Simulation summary

According to DFT (LDA), GeN₄Si₂ in Pm, #6 (+2% uniaxial strain along [010]) has a strain energy of 5.578 meV/atom and a tension-positive uniaxial stress of 8.605 GPa.
At the r²SCAN+rVV10 level, CdS₂Zn in P3m1, #156 shows a lowest zone-center optical phonon frequency (negative if imaginary) of 51.61 cm-1.